DFT results

MACE-MPA-0 (machine-learned potential) gives a neutral tantalum antisite on the vanadium site (site 1 of 3) in trigonal TaVN2 [P3] (36-atom cell, from the pure elements) a formation energy of -0.64 eV.
PET-OMat-S (machine-learned potential) gives a neutral Si vacancy (site 2 of 4) in CoNi3Si8 [C2/m] (36-atom cell, from the pure elements) a formation energy of 1.19 eV.
SevenNet-0 (machine-learned potential) predicts that the (100) facet of orthorhombic Nb2AsP [Imm2] (10.1 Å film) has a surface energy of 1.87 J/m2.
PBE+D3(BJ) predicts that Be2TeSe [P-4m2] (remark: doubtful: it includes the strain energy of another functional's geometry) has an energy of mixing from BeTe and BeSe in the F-43m structure of 37.95 meV/atom.